1. reaction Rh(CH3C(O)CHC(CH2)O)(acac)* → Rh(acac)* + CH3C(O)CHC(CH2)O* on Rh(111) precovered with 2.5 I per nm², 1.57 nm² cell, acac: acetylacetonate: RPBE//rev-vdW-DF2 (remark: DFT didn't follow the whole path; the clean surface's cell may differ in width; the clean surface's value is doubtful) difference in gas-referenced transition-state energy between the covered and clean surfaces (covered − clean) 0.57 eV
2. reaction AlH3(N(CH3)3)* → AlH3* + N(CH3)3* on Al-terminated θ-CuAl2(001) precovered with 1.1 acac per nm², 1.83 nm² cell, acac: acetylacetonate: r2SCAN+rVV10//rev-vdW-DF2 (remark: the same calculation in rev-vdW-DF2 missed its lab check on clean surfaces' barriers; only an estimate, as no saddle converged; the clean surface's cell may differ in width) difference in gas-referenced transition-state energy between the covered and clean surfaces (covered − clean) 0.31 eV
3. reaction Ru(C2H5)Cp(CO)2* → RuCp(CO)2* + C2H5* on Ru(0001) precovered with 10.1 O per nm², 1.59 nm² cell: optB88-vdW//rev-vdW-DF2 (remark: the same calculation in rev-vdW-DF2 missed its lab check on clean surfaces' barriers; it binds differently on the clean surface) difference in gas-referenced transition-state energy between the covered and clean surfaces (covered − clean) 1.62 eV
4. dissociation of adsorbed MoOCl4 into adsorbed MoCl4 and O on Cl-precovered Mo(110) (8.0 Cl atoms per nm²), 1.12 nm² cell: rev-vdW-DF2 (remark: this method missed its lab check on clean surfaces' barriers; the layer rearranges into a higher form than its reference, and a lower one may exist; it binds differently on the clean surface) difference in gas-referenced transition-state energy between the covered and clean surfaces (covered − clean) 5.05 eV
5. reaction Al(C2H5)3* → Al(C2H5)2* + C2H5* on Al/Ni-terminated NiAl(110) precovered with 1.8 (Cp) per nm², 1.64 nm² cell: r2SCAN+rVV10//rev-vdW-DF2 (remark: the same calculation in rev-vdW-DF2 missed its lab check on clean surfaces' barriers; only an estimate, as no saddle converged; the clean surface's cell may differ in width) difference in gas-referenced transition-state energy between the covered and clean surfaces (covered − clean) 0.22 eV
6. reaction Ir(EtCp)(chd)* → Ir(EtCp)* + chd* on Ir(111) precovered with 1.2 (EtCp) per nm², 1.61 nm² cell, chd: 1,3-cyclohexadiene: r2SCAN+rVV10//rev-vdW-DF2 (remark: the same calculation in rev-vdW-DF2 missed its lab check on clean surfaces' barriers; the clean surface's value is doubtful; it binds differently on the clean surface) difference in gas-referenced transition-state energy between the covered and clean surfaces (covered − clean) 2.54 eV
7. surface reaction CO2(a) → CO(a) + O(a) on the Si termination of tetragonal MoSi2(112) in the presence of 7.3 preadsorbed O atoms per nm², 1.24 nm² cell: RPBE//rev-vdW-DF2 (remark: the layer has a lower arrangement that the search missed; the surface itself rearranges; counts from the reactant's rearranged layer; the top may be too high, as its layer is in a higher form than the reactant's; may include a further rebuilding of the surface; only an estimate, as no saddle converged) difference in gas-referenced transition-state energy between the covered and clean surfaces (covered − clean) -0.25 eV